{"compound": "titanium dioxide", "space_group": "Pnma", "system": "(001) surface, film thickness 9.0 Å", "method": "Buckingham (force field)", "surface energy per unit area [J m-2]": 0.74, "experiment": "TiO2 (rutile, P42/mnm): mean surface energy = 2.2 J/m² (anhydrous surface)"}
{"compound": "Ta3ZrC4", "space_group": "Pm-3m", "method": "DFT-PBEsol", "average DOS within approximately ±0.4 eV of the Fermi level [states/eV per atom]": 0.298, "modulus of rigidity (Hill average) [GPa]": 226.9, "Hill-averaged Young's modulus [GPa]": 549.8, "mixing energy relative to ZrC and TaC in the Fm-3m structure [meV/atom]": -6.904, "polycrystalline Poisson's ratio ν (Hill average)": 0.211, "aggregate compressional wave velocity VP [km s⁻¹]": 7.039}
{"compound": "1T-HfSe2", "space_group": "P-3m1", "system": "sheet, 5 layers", "method": "r2SCAN+rVV10", "CBM depth below vacuum [eV]": 5.12}
{"compound": "Zr2Se3Te", "space_group": "Cm", "system": "isolated sheet, 1 layer thick", "method": "PBE+D3(BJ)", "cleavage energy Ecl [J m-2]": 0.46}
{"compound": "β-tin silicon", "space_group": "I41/amd", "method": "WC", "average DOS within approximately ±0.4 eV of the Fermi level [states/eV per atom]": 0.357}
{"compound": "HgCaOS", "space_group": "P63mc", "system": "+1.6% biaxial strain in the (0001) plane, indexed on the ordered cell", "method": "DFT-HSE06", "computed largest eigenvalue gap in the neighborhood of the Fermi level [eV]": 1.754, "computed energy separation between the highest filled and lowest empty states [eV]": 1.754}
{"compound": "W6Ta", "space_group": "C2/m", "system": "(001) surface, film thickness 21.1 Å", "method": "DFT-r2SCAN", "work function φ [eV]": 4.07}
{"compound": "Zn2Cd2MgTe5", "space_group": "R3m", "system": "(11-20) surface, film thickness 4.5 Å", "method": "DFT-r2SCAN", "computed minimum direct band gap [eV]": 2.718}